[r2SCAN+rVV10] SiO2 (amorphous, surface OH: 4.1 nm⁻²), loss peak (mostly the O-H stretch of hydrogen-bonded OH bonded to Hf and Si) in the infrared difference spectrum (after less before, reacting groups only, field normal to the surface, 20 cm-1 line width) of the step O-H* + O-Hf(OH)3* → (O)2Hf(OH)2* + H2O (earlier: HfCl4 binds at O-H and loses Cl as HCl, then H2O replaces the grafted group's Cl with OH, releasing HCl (three times)), cell covering 1.5 square nanometres (remark: such values missed their lab check in r2SCAN+rVV10; one small patch, and a learned potential made the glass; the product may have lower forms): harmonic wavenumber = 3493 cm-1
[rev-vdW-DF2] Si(100)-2×1 saturated with one NH2 and one H per dimer (NH2 groups aligned on one side of the row), band of the rock of NH2 bonded to Hf and Si (mixed with the twist of NH2 bonded to Hf and Si; one mode per cell) at the reacting site after the step N-H* + Hf(NEtMe)4 → N-Hf(NEtMe)3* + HNEtMe, cell covering 1.2 square nanometres (remark: the product may have lower forms): harmonic wavenumber = 487 cm-1
[r2SCAN+rVV10] hydroxylated α-Al2O3(0001) (15.3 bridging OH/nm²), band of the O-H stretch of hydrogen-bonded OH bonded to two Al and Hf (one mode per cell) at the reacting site after the step O-H* + O-Hf(OH)3* → (O)2Hf(OH)2* + H2O (earlier: HfCl4 binds at O-H and loses Cl as HCl, then H2O replaces the grafted group's Cl with OH, releasing HCl (three times)), cell covering 1.4 square nanometres (remark: such values missed their lab check in r2SCAN+rVV10; the product may have lower forms): harmonic wavenumber = 3480 cm-1, harmonic wavenumber with D in place of H = 2533 cm-1
[rev-vdW-DF2] β-Si3N4(10-10) with 4.5 NH2 and 4.5 NH per nm², band of the antisymmetric N-H stretch of hydrogen-bonded NH2 bonded to Si (4 modes per cell) at the reacting site before the step N-H* + Hf(NMe2)4 → N-Hf(NMe2)3* + HNMe2, 1.3 nm² cell (remark: such values missed their lab check in r2SCAN+rVV10): harmonic wavenumber (intensity-weighted mean) = 3419 cm-1
[PBEsol at r2SCAN's lattice] hafnium oxide in Pca2_1, (Si_Hf + Sr_Hf) complex, charge -2, C1 symmetry, local vibrational mode: the highest of 3 (remark: its lab check passed, but had no case like this): harmonic wavenumber = 846 cm-1
[r2SCAN+rVV10] GaN(10-10), with one NH2 on each top Ga and one H on each top N, band of the symmetric N-H stretch of weakly hydrogen-bonded NH2 bonded to Ga (4 modes per cell) at the reacting site before the step N-H* + HfCl4 → N-HfCl3* + HCl, 1.0 nm² cell: harmonic wavenumber (intensity-weighted mean) = 3392 cm-1, harmonic wavenumber with D in place of H = 2457 cm-1
[rev-vdW-DF2] pristine Mo(110) slab, band of the C-H stretch of CH3 bonded to N (the higher in wavenumber of 2 such; 2 modes per cell) at the reacting site before the step NMe2* → NMe* + CH3* (earlier: NMe2 is adsorbed alone), cell covering 1.1 square nanometres (remark: such values missed their lab check in r2SCAN+rVV10): harmonic wavenumber (intensity-weighted mean) = 2897 cm-1
[DFT (r2SCAN)] hexagonal lanthanum oxide in P-3m1, N_O, charge +4, at a 4-fold site of O, C1 but nearly Cs symmetry, local vibrational mode: the highest of 3 (remark: its lab check passed, but had no case like this): harmonic wavenumber = 1079 cm-1, harmonic wavenumber (¹⁵N in place of ¹⁴N at the defect's N) = 1058 cm-1
[PBEsol at r2SCAN's lattice] wurtzite zinc oxide, (Ag_Zn + Si_Zn) complex, charge +2, C1 symmetry, local vibrational mode: the 2nd highest of 4 (remark: its lab check passed, but had no case like this): harmonic wavenumber = 793 cm-1
[RPBE at r2SCAN's lattice] HZO in Pc, (C_O + Y_Hf) complex, polar orthorhombic phase, Hf and Zr in alternate (001) planes, charge -1, at a 4-fold site of O, C1 symmetry, local vibrational mode: the only one, an asymmetric Zr-C-Hf stretch (remark: its lab check passed, but had no case like this): harmonic wavenumber = 834 cm-1
[r2SCAN+rVV10] bare Ru(0001), band of the skeletal bend at Si bonded to three C and three Ru (mixed with the symmetric Ru-Si stretch of Si bonded to three C and three Ru; Ru-C stretch of CH3 bonded to Ru and Si; one mode per cell) at the reacting site after the step SiHMe3 → SiMe3* + H*, 1.0 nm² cell (remark: such values missed their lab check in r2SCAN+rVV10; the product may have lower forms): harmonic wavenumber = 336 cm-1, harmonic wavenumber with D in place of H = 296 cm-1
[rev-vdW-DF2] InGaZnO4 (amorphous, surface OH: 6.9 nm⁻²), band of the bend of OH bonded to Ga (mixed with the Mo-O stretch of OH bonded to Mo; one mode per cell) at the reacting site after the step O-MoO2Cl* + H2O → O-MoO2(OH)* + HCl (earlier: MoO2Cl2 binds at O-H and loses Cl as HCl), cell covering 1.2 square nanometres (remark: such values missed their lab check in r2SCAN+rVV10; one small patch, and a learned potential made the glass; the product may have lower forms): harmonic wavenumber = 830 cm-1